Computed values

compound  case  method  remark  result
gaseous Rh(C4H6)⁻  singlet, anion of: (butadiene)rhodium  ωB97M-V//ωB97X-D3(BJ)  a ground state's spin is unsure  electronic energy difference (triplet minus singlet) 0.05 eV
gaseous La(SH)2⁻  singlet, anion of: bis(sulfanyl)lanthanum  B2GP-PLYP-D3(BJ)//ωB97X-D3(BJ)  a ground state's spin is unsure  electronic energy difference (triplet minus singlet) 0.40 eV
gaseous HfMeF  name: fluoro(methyl)hafnium  ωB97M-V//ωB97X-D3(BJ)  the spin-orbit correction may lower a closed shell slightly too much  electronic energy difference (triplet minus singlet) 0.62 eV
gaseous Cu(vtms)⁻  singlet, in loosely held pieces, anion of: (vinyltrimethylsilane)copper  ωB97M-V//ωB97X-D3(BJ)  -  electronic energy difference (triplet minus singlet) 0.54 eV
gaseous Ir(PF3)⁻  singlet, anion of: (trifluorophosphine)iridium  B2GP-PLYP-D3(BJ)//ωB97X-D3(BJ)  a ground state's spin is unsure  electronic energy difference (triplet minus singlet) 0.50 eV
gaseous RuO2Br2  name: dibromodioxoruthenium  PBE0-D3(BJ)//ωB97X-D3(BJ)  -  electronic energy difference (triplet minus singlet) 0.28 eV
gaseous Mo(NtBu)2Br⁻  singlet, anion of: bromobis(tert-butylimido)molybdenum  r2SCAN-D4//ωB97X-D3(BJ)  -  electronic energy difference (triplet minus singlet) 0.13 eV
gaseous C6F5⁺  singlet, cation of: pentafluorophenyl radical  ωB97M-V//ωB97X-D3(BJ)  a ground state's spin is unsure; spin-contaminated  electronic energy difference (triplet minus singlet) 0.01 eV
gaseous RuH(CO)2⁻  singlet, anion of: dicarbonylhydridoruthenium  B2GP-PLYP-D3(BJ)//ωB97X-D3(BJ)  -  electronic energy difference (triplet minus singlet) 0.81 eV
gaseous HfMe3⁻  singlet, anion of: trimethylhafnium  PBE0-D3(BJ)//ωB97X-D3(BJ)  -  electronic energy difference (triplet minus singlet) 0.52 eV
gaseous Ru(PF3)3  name: tris(trifluorophosphine)ruthenium  ωB97M-V//ωB97X-D3(BJ)  a ground state's spin is unsure  electronic energy difference (triplet minus singlet) 0.06 eV
gaseous Ru(OAc)3⁻  singlet, anion of: tris(acetato)ruthenium  r2SCAN-D4//ωB97X-D3(BJ)  -  electronic energy difference (triplet minus singlet) 0.29 eV
gaseous Re(OH)4⁺  singlet, cation of: tetrahydroxorhenium  ωB97M-V//ωB97X-D3(BJ)  -  electronic energy difference (triplet minus singlet) 0.29 eV
gaseous ScCl2⁻  singlet, anion of: scandium dichloride  PBE0-D3(BJ)//ωB97X-D3(BJ)  -  electronic energy difference (triplet minus singlet) 0.14 eV
gaseous TaFCl3⁻  singlet, anion of: trichlorofluorotantalum  r2SCAN-D4//ωB97X-D3(BJ)  -  electronic energy difference (triplet minus singlet) 0.26 eV
gaseous Ni(PH3)  name: (phosphine)nickel  r2SCAN-D4//ωB97X-D3(BJ)  -  electronic energy difference (triplet minus singlet) 0.45 eV
gaseous ReO2Br  name: bromodioxorhenium  B2GP-PLYP-D3(BJ)//ωB97X-D3(BJ)  -  electronic energy difference (triplet minus singlet) 0.42 eV
gaseous OsOF4  name: tetrafluorooxoosmium  B2GP-PLYP-D3(BJ)//ωB97X-D3(BJ)  -  electronic energy difference (triplet minus singlet) 0.50 eV
gaseous Zn(MeCp)⁺  singlet, cation of: (methylcyclopentadienyl)zinc  PBE0-D3(BJ)//ωB97X-D3(BJ)  -  electronic energy difference (triplet minus singlet) 0.20 eV
gaseous TaF2(NH2)  name: amidodifluorotantalum  r2SCAN-D4//ωB97X-D3(BJ)  -  electronic energy difference (triplet minus singlet) 0.12 eV
gaseous Rh(iPr-amd)  name: (N,N'-diisopropylacetamidinato)rhodium  r2SCAN-D4//ωB97X-D3(BJ)  a ground state's spin is unsure  electronic energy difference (triplet minus singlet) 0.06 eV
gaseous HfBr⁺  singlet, cation of: hafnium monobromide  PBE0-D3(BJ)//ωB97X-D3(BJ)  -  electronic energy difference (triplet minus singlet) 0.13 eV
gaseous RuClBr3  name: tribromochlororuthenium  PBE0-D3(BJ)//ωB97X-D3(BJ)  -  electronic energy difference (triplet minus singlet) 0.20 eV; quintet-state electronic energy relative to the singlet state 0.10 eV
gaseous OsOF2  name: difluorooxoosmium  PBE0-D3(BJ)//ωB97X-D3(BJ)  -  electronic energy difference (triplet minus singlet) 0.14 eV